Computed values

Task: estimate the DFT-r2SCAN result for ZrRhPd [Cm].
Answer: electrons per atom (filled shells, Zr 4d) 2.8, band centre from the Fermi level (filled shells, Zr 4d) -2.95 eV, electrons per atom (filled shells, Rh 4d) 8.3, band centre from the Fermi level (filled shells, Rh 4d) -2.57 eV, electrons per atom (filled shells, Pd 4d) 9.2 and band centre from the Fermi level (filled shells, Pd 4d) -3.49 eV

Q: What does DFT-r2SCAN give for YAu2Zn9 [I41/amd]?
A: The electrons per atom (filled shells, Y 4d) is 2.8, the band centre from the Fermi level (filled shells, Y 4d) is -2.14 eV, the electrons per atom (filled shells, Au 5d) is 9.8, the band centre from the Fermi level (filled shells, Au 5d) is -5.40 eV, the electrons per atom (filled shells, Zn 3d) is 10 and the band centre from the Fermi level (filled shells, Zn 3d) is -7.67 eV.

Q: What does r2SCAN+rVV10 give for tetragonal Br2 In2 O5 Sr3 [#139]?
A: The electrons per atom (filled shells, Br 4p) is 5.6 and the band centre from the valence band top (filled shells, Br 4p) is -2.46 eV.

Task: estimate the DFT-r2SCAN result for monoclinic Au1 B1 La2 Pd6 [#12].
Answer: electrons per atom (filled shells, Au 5d) 9.6, band centre from the Fermi level (filled shells, Au 5d) -4.58 eV, electrons per atom (filled shells, B 2p) 2.4 and band centre from the Fermi level (filled shells, B 2p) -4.54 eV

Task: estimate the DFT-r2SCAN result for tetragonal Hf2 Pt9 Sb1 [#123].
Answer: electrons per atom (filled shells, Hf 5d) 2.9, band centre from the Fermi level (filled shells, Hf 5d) -4.41 eV, electrons per atom (filled shells, Pt 5d) 9.0, band centre from the Fermi level (filled shells, Pt 5d) -3.97 eV, electrons per atom (filled shells, Sb 5s) 1.7 and band centre from the Fermi level (filled shells, Sb 5s) -10.67 eV

Q: What does DFT-r2SCAN give for triclinic Ac2 Ag1 O8 Pu1 [#2]?
A: The electrons per atom (filled shells, Pu 6d) is 1.5, the band centre from the valence band top (filled shells, Pu 6d) is -3.71 eV, the electrons per atom (filled shells, Pu 5f) is 4.8, the band centre from the valence band top (filled shells, Pu 5f) is -1.98 eV, the electrons per atom (filled shells, O 2p) is 4.6 and the band centre from the valence band top (filled shells, O 2p) is -2.12 eV.

Q: What does r2SCAN+rVV10 give for tetragonal As2 Cd1 Rb2 Yb1 [#115]?
A: The electrons per atom (filled shells, Rb 4p) is 6.0, the band centre from the valence band top (filled shells, Rb 4p) is -13.14 eV, the electrons per atom (filled shells, Yb 5d) is 2.0, the electrons per atom (filled shells, Yb 4f) is 13.8, the band centre from the valence band top (filled shells, Yb 4f) is -0.08 eV and the electrons per atom (filled shells, Cd 4d) is 10.

Q: What does DFT-r2SCAN give for La2Au4Ga3Ge [P-4m2]?
A: The electrons per atom (filled shells, La 5d) is 2.1, the band centre from the Fermi level (filled shells, La 5d) is -2.52 eV, the electrons per atom (filled shells, La 4f) is 0.2, the band centre from the Fermi level (filled shells, La 4f) is -1.92 eV, the electrons per atom (filled shells, Au 5d) is 9.5 and the band centre from the Fermi level (filled shells, Au 5d) is -5.21 eV.

Task: estimate the r2SCAN+rVV10 result for triclinic C24H24N2O8 [#2].
Answer: electrons per atom (filled shells, C 2p) 2.7, band centre from the valence band top (filled shells, C 2p) -5.15 eV, electrons per atom (filled shells, H 1s) 0.6, band centre from the valence band top (filled shells, H 1s) -5.88 eV, electrons per atom (filled shells, O 2p) 4.6 and band centre from the valence band top (filled shells, O 2p) -3.44 eV

Q: What does DFT-r2SCAN give for rhombohedral Ga1 La4 Zn2 [#166]?
A: The electrons per atom (filled shells, Ga 4s) is 1.3, the band centre from the Fermi level (filled shells, Ga 4s) is -5.84 eV, the electrons per atom (filled shells, Ga 4p) is 2.1 and the band centre from the Fermi level (filled shells, Ga 4p) is -1.40 eV.

Task: estimate the DFT-r2SCAN result for triclinic Ag3 O12 V4 [#1].
Answer: electrons per atom (filled shells, Ag 4d) 9.6, band centre from the valence band top (filled shells, Ag 4d) -2.32 eV, electrons per atom (filled shells, V 3d) 2.9, band centre from the valence band top (filled shells, V 3d) -4.23 eV, electrons per atom (filled shells, O 2p) 4.8 and band centre from the valence band top (filled shells, O 2p) -3.54 eV

Task: estimate the DFT-r2SCAN result for orthorhombic Nb12 Sn1 Zn3 [#47].
Answer: electrons per atom (filled shells, Sn 5p) 2.8 and band centre from the Fermi level (filled shells, Sn 5p) -3.37 eV

Task: estimate the r2SCAN+rVV10 result for orthorhombic Ag1 Ga1 P2 S6 [#61].
Answer: electrons per atom (filled shells, Ag 4d) 9.8, band centre from the valence band top (filled shells, Ag 4d) -2.72 eV, electrons per atom (filled shells, Ga 4s) 1.0, band centre from the valence band top (filled shells, Ga 4s) -8.01 eV, electrons per atom (filled shells, Ga 4p) 1.7 and electrons per atom (filled shells, P 3p) 2.9

Task: estimate the r2SCAN+rVV10 result for Ba2PdAg3Bi4 [P-4m2].
Answer: electrons per atom (filled shells, Ba 5p) 6.0, band centre from the Fermi level (filled shells, Ba 5p) -13.96 eV, electrons per atom (filled shells, Pd 4d) 9.5, band centre from the Fermi level (filled shells, Pd 4d) -2.55 eV, electrons per atom (filled shells, Ag 4d) 9.8 and band centre from the Fermi level (filled shells, Ag 4d) -5.10 eV

Q: What does r2SCAN+U give for monoclinic F4 Li2 O1 V1 [#9]?
A: The electrons per atom (filled shells, V 3d) is 2.8, the band centre from the valence band top (filled shells, V 3d) is -3.54 eV, the electrons per atom (filled shells, O 2p) is 4.8, the band centre from the valence band top (filled shells, O 2p) is -3.50 eV, the electrons per atom (filled shells, F 2p) is 5.7 and the band centre from the valence band top (filled shells, F 2p) is -4.22 eV.

Task: estimate the DFT-r2SCAN result for orthorhombic Co5 Cu1 Pt6 [#65].
Answer: electrons per atom (filled shells, Co 3d) 7.6, band centre from the Fermi level (filled shells, Co 3d) -2.80 eV, electrons per atom (filled shells, Pt 5d) 9.0, band centre from the Fermi level (filled shells, Pt 5d) -3.68 eV, electrons per atom (filled shells, Cu 3d) 9.7 and band centre from the Fermi level (filled shells, Cu 3d) -2.60 eV